Computed values

polar orthorhombic (Pca21) ZrO2, (011) film at +2% biaxial strain, uniform polarization reversal with the polar and spacer layers swapping roles; PBEsol (remark: not checked against measurements); switching barrier 44.3 meV per formula unit; spontaneous polarization (half the charge switched along c) 48.8 μC/cm²
wurtzite AlN with Sr on 4.17% of the cation sites and Hf on 4.17% of the cation sites, stress-free, one quasi-random Al44Sr2Hf2N48 cell, lowest unconstrained path found for polarization reversal in 48 formula units; LDA (remark: not checked against measurements); switching barrier 78.6 meV per formula unit
magnesium- and hafnium-codoped wurtzite Al₀.₇₅Sc₀.₂₅N, with 4.17% and 4.17% of cation sites occupied, respectively, stress-free, one Al₃₂Sc₁₂Hf₂Mg₂N₄₈ SQS, homogeneous ferroelectric reversal along the path through the layered-hexagonal nonpolar reference; r²SCAN+rVV10 (remark: not checked against measurements); switching barrier 87.4 meV per formula unit; energy of the reversed state relative to the start, with the dopants left in place 11.8 meV per formula unit; spontaneous polarization (half the charge switched along c) 111.6 μC/cm²
wurtzite AlN with Be on 4.17% of the cation sites and Zr on 4.17% of the cation sites, stress-free, one quasi-random Al44Be2Zr2N48 cell, uniform polarization reversal through the layered hexagonal structure; r²SCAN+rVV10 (remark: not checked against measurements); switching barrier 203.8 meV per formula unit; energy of the reversed state relative to the start, with the dopants left in place -0.6 meV per formula unit; spontaneous polarization (half the charge switched along c) 132.1 μC/cm²
wurtzite ZnS with Cd on 41.7% of the cation sites, stress-free, one quasi-random Zn28Cd20S48 cell, lowest unconstrained path found for polarization reversal in 48 formula units; LDA (remark: not checked against measurements); switching barrier 80.0 meV per formula unit
Sc,Mo-codoped polar orthorhombic HfO₂ (Pca2₁) with 12.5% Sc and 6.25% Mo on the cation sites, zero stress, single Hf₂₆Sc₄Mo₂O₆₄ SQS, homogeneous polarization switching via the tetragonal phase; HSE06 on r²SCAN+rVV10 geometries (remark: not checked against measurements; the tetragonal structure is distorted); switching barrier 39.5 meV per formula unit
polar o-HfO₂ with 6.25% of the cations replaced by Ca and 3.12% of the O sites left vacant as compensation, uniform switching through the tetragonal structure, (001) film, ε_biax = +2%, one quasirandom Hf₃₀Ca₂O₆₂ cell; r²SCAN+rVV10 (remark: not checked against measurements); switching barrier 52.0 meV per formula unit; energy of the reversed state relative to the start, with the dopants left in place 33.9 meV per formula unit; spontaneous polarization (half the charge switched along c) 38.0 μC/cm²
polar o-Hf₀.₅Zr₀.₅O₂ with 3.12% of the cations replaced by Sr and 1.56% of the O sites left vacant as compensation, uniform switching with polar-spacer interchange, (111) film, ε_biax = 0%, one quasirandom Zr₁₆Hf₁₅SrO₆₃ cell; PBEsol (remark: not checked against measurements); switching barrier 55.6 meV per formula unit; energy of the reversed state relative to the start, with the dopants left in place 20.1 meV per formula unit; spontaneous polarization (half the charge switched along c) 49.7 μC/cm²